Calculated properties

formula; space group; case; functional; remark; result
Σ3 (112)[1-10] symmetric tilt CSL boundary in CsCl-type NiAl with Al substituted by P; -; Al-site substitution at the loosest site, GB area per solute 0.80 nm²; DFT-r2SCAN; not checked against measurements; E_seg relative to a substitutional site in bulk NiAl (negative if bound) -0.09 eV
Sb_3 cluster on the clean AlN(10-10) surface; -; most favorable lying-down configuration; r2SCAN+rVV10; -; "closest Sb···Sb contact within the cluster 2.86 angstrom; shortest adsorbate–N(surface) distance 2.13 angstrom; cluster net charge from Bader analysis -0.19 e; cluster-projected net spin moment, Hirshfeld scheme 0.6 Bohr magnetons; cluster adhesion energy referenced to the unrelaxed gas-phase cluster in its supported shape (positive means bound) 4.54 eV"
the sixth transition state in the aqueous cleavage of the Si-Si bond of Si(NH2)3-SiH3 (a cluster model of silicon-rich nitride) by HF; -; "3 further explicit waters, etchant at 1 mol/L, associative path; at this point: H transfer"; ωB97M-V/SMD//B3LYP-D4; -; "IAO net charge q(Si) of the central atom 1.82 e; IAO partial charge of the leaving silicon atom -0.04 e"
the reaction SiBrI2* → SiI2* + Br* on Si-terminated TaSi2(10-12); -; -; RPBE//rev-vdW-DF2; not checked against measurements; reaction energy with each species adsorbed separately -0.22 eV
AsH3 adsorbed on a bare MgO(100) slab; -; adsorbed without dissociation, 0.71/nm²; ωB97M-V//r2SCAN+rVV10; not checked against measurements; E_ads (negative for stable adsorption) -0.33 eV
Mo(110) (clean surface); -; "bis(tert-butylimido)bis(dimethylamido)molybdenum adsorbed on a full inhibitor layer of aniline (bound by aniline → C6H6N* + ½ H2; 2.6 per nm²), surface cell area 1.54 nm², p = 10 Pa"; transition-state theory on r2SCAN+rVV10; "not checked against measurements; with estimated vibrations"; log₁₀ of the equilibrium fractional surface coverage of the undissociated molecule at 250 °C, reactions excluded -7.6
gaseous MnI3; -; name: manganese triiodide; PBE0-D3(BJ)//ωB97X-D3(BJ); not checked against measurements; "adiabatic ionisation energy to the rearranged cation 8.54 eV; adiabatic electron affinity EA_ad 4.38 eV"
HF adspecies on the Si termination of tetragonal WSi2(112); -; -; detailed balance with unit sticking on rev-vdW-DF2; this method missed its lab check on binding energies; "log10 of the desorption rate constant in s⁻¹ at 200 °C 11.5; log10 of the desorption rate constant in s⁻¹ at 300 °C 11.8; log10 of the desorption rate constant in s⁻¹ at 400 °C 12.1"
gas-phase dissociation NEtMe → MeN=CH2 + CH3; -; parent molecule: ethylmethylaminyl radical; PBE0-D3(BJ)//ωB97X-D3(BJ); not checked against measurements; 0 K bond dissociation energy 1.18 eV
B–O bond cleavage in B(OH)2-OB(OH)2 (a cluster model of B2O3) by H3PO4 in aqueous solution; -; plus 3 explicit H2O, etchant conc. 1 M, proceeding associatively; ωB97M-V/C-PCM//B3LYP-D4; this method missed its lab check; "ΔG‡ at 25 °C (maximum rise in G from the reactants or any prior minimum) 44.7 kJ/mol; log10(k_Eyring/s⁻¹) per bond at 25 °C with 1 mol/L etchant 5.0"
4H-silicon carbide; -; Si antisite on the C site (SiC), 4H polytype, charge +1, spin 1/2, on the quasi-cubic site of C, about C1 symmetry, nucleus: C with 4 Si at 1.87 to 1.91 Å, 3.11 Å from the atom with the most spin, mean of 2 alike; r2SCAN on HSE06 geometries; in a test radical the isotropic part was over 25% off the all-electron value; "¹³C Fermi contact term a 23.3 MHz; dipolar ¹³C hyperfine coupling constant T (A∥ = a_iso + 2T) 11.8 MHz"
rutile (titanium dioxide); -; C in an interstitial position (C_i); DD-RSH-CAM; "a lower state may be missing; this method missed its lab check on levels"; full width at half maximum of the emission band at 300 K for hole capture at charge +3 0.79 eV
gas-phase ion-pair formation e⁻ + HfCl3(SMe) → HfCl3⁺ + SMe⁻ + e⁻; -; -; B2GP-PLYP-D3(BJ)//ωB97X-D3(BJ); not checked against measurements; thermochemical threshold at 0 K 9.99 eV
fluorine-terminated m-HfO2(-111) with a F surface density of 18.3 nm⁻²; -; "ligand transfer F* + AlCl(CH3)2 → CH3* + AlFCl(CH3), which hands CH3 to a top Hf atom (originally bonded to 5 F and 3 O; already with 2 CH3 in place of as many F), periodic surface cell, 1.31 nm² in area"; transition-state theory on HSE06-D3(BJ)//r2SCAN+rVV10; "r2SCAN+rVV10 missed its lab check on barriers; a higher saddle may lie on the way; a surface atom is also pulled from its site; the barrier may be largely the molecule's release from another site; the products lie above the transition state; the starting surface has a lower form; the surface is metastable, as it has a lower form"; "log10 of the reaction rate per free site (s⁻¹) from the gas at 1 Torr and 350 °C -0.5; log10 k_ads→TS (s⁻¹) at 150 °C, adsorbed state as reactant -4.2; log10 k_ads→TS (s⁻¹) at 250 °C, adsorbed state as reactant -1.1; log10 k_ads→TS (s⁻¹) at 350 °C, adsorbed state as reactant 1.0"
LaCl3(10-10) surface; -; reaction La(acac)* + Cl* + Hacac(g) → La(acac)2* + HCl(g) at a top La atom (originally bonded to 8 Cl), periodic surface cell, 1.96 nm² in area; r2SCAN+rVV10; not checked against measurements; reaction energy of the ligand's uptake -0.23 eV
gas-phase dissociative ionization e⁻ + Fe(C2Me2)(CO)3 → Fe(CO)3 + MeC≡CMe⁺ + 2 e⁻; -; C2Me2: 2-butyne; B2GP-PLYP-D3(BJ)//ωB97X-D3(BJ); "not checked against measurements; the double hybrid and the other functionals disagree; spin-contaminated"; thermochemical threshold at 0 K 12.27 eV
the aqueous cleavage of the Si-N bond of Si(OH)2-NH in the ring Si(OH)2NH(SiH2NH)3 (a cluster model of silicon nitride) by HF; -; 3 further explicit waters, etchant at 1 mol/L, an alternative to the lowest path found, associative path; r2SCAN-D4/SMD//B3LYP-D4; "this method missed its lab check; ωB97M-V's Si-N barriers are far below those from measured etch rates"; ΔG‡ at 25 °C (maximum rise in G from the reactants or any prior minimum) 50.2 kJ/mol
2H-WSe2:V (P63/mmc, [V] = 5.0×10²⁰ cm⁻³, 3.12% of W sites); -; bulk layered material, ordered neutral dopants, lattice constants fixed at pristine r2SCAN+rVV10 values, SOC neglected; r2SCAN on r2SCAN+rVV10 geometries; "not checked against measurements; the sampled k-points may miss some valleys"; penetration of the Fermi level into the valence band of the impurity-free host with as many holes in a uniform negative background 0.257 eV
amorphous 4:2:3 indium-gallium-zinc oxide; -; "In atom (neighbours O at 2.08, 2.13, 2.14, 2.16 and 2.18 Å; nearest metal In at 3.24 Å; 2.47 Å from the defect) at an O vacancy (charge +2; the missing O was bonded to 1 In, 1 Ga and 2 Zn; nearest metals Zn at 2.1 Å, In at 2.5 Å, Ga at 2.6 Å, Zn at 2.7 Å and Zn at 3.5 Å)"; LAK ΔSCF on r2SCAN geometries; "not checked against measurements; a learned potential made the glass; includes a lasting rearrangement of the glass; without the cell's charged background, about 0.2 eV higher per unit of positive charge"; In 3d core-level shift (CLS) from the mean In binding energy in the pristine film 0.35 eV
wurtzite AlN doped with 16.7% La on the cation sites; -; uniform switching path through layered-hexagonal, (0001) film, ε_biax = +3%, one quasirandom Al40La8N48 cell; DFT-PBEsol; not checked against measurements; "energy barrier to polarisation reversal, ΔE_b 264.3 meV per formula unit; relative energy of the reversed state (initial state = 0, dopants not redistributed) 8.2 meV per formula unit; spontaneous polarisation along c, taken as half the switched charge 107.6 μC/cm2"
tetragonal HfO2 (P42/nmc) doped with nitrogen on 3.12% of the anion sites, charge-balanced by oxygen vacancies on 1.56% of the O sites; -; epitaxially constrained to the polar phase's 0% biaxially strained (111) plane, in its own most stable orientation, Hf32O61N2 cell; DFT (LDA); "the same calculation in r2SCAN+rVV10 missed its lab check; the tetragonal cell is distorted, and is tetragonal only on average"; "mean static relative permittivity at constant strain 37.1; static ε_zz at fixed strain, z along the film normal and the fourfold axis at about 55° to z 32.4; lowest eigenvalue of the clamped static dielectric tensor 20.4; intermediate principal clamped static permittivity ε^S 38.1; highest principal static k value at fixed strain 52.8"
B20 ruthenium monosilicide; -; C in an interstitial position (C_i); r2SCAN with HSE06 band edges; "an unsure finite-size correction; a lower state may be missing; spin-orbit coupling matters here, and is left out; this method missed its lab check"; "(0/2+) thermodynamic transition level above the valence band edge 0.32 eV; (0/2+) thermodynamic transition level below the conduction band edge 0.42 eV"
an intermediate of the gas-phase ligand exchange Rh(hfac)(CO)2 + AlH3 → RhH(CO)2 + AlH2(hfac); -; "singlet, with both the old and the new bonds; hfac: hexafluoroacetylacetonate"; ωB97X-D3(BJ); -; "ΔS with respect to the free reactants at 298 K and 1 bar -138.0 J/(mol K); r(Rh–Al) for the extra bond linking the two reactants 2.56 angstrom; Rh-Al Mayer bond order (extra bond between the reactants) 0.45; q_Hirshfeld (first reactant fragment) 0.11 e"
MoP; P-6m2; Cu on P's site; PBEsol on r2SCAN geometries; not checked against measurements; solution energy of Cu relative to bulk Cu and bulk P 2.66 eV